DFT results

PbSnS2 in Amm2, (010)-oriented surface, d_slab = 4.1 Å; rVV10 (remark: doubtful); computed lowest direct band-gap energy E_dir 1.340 eV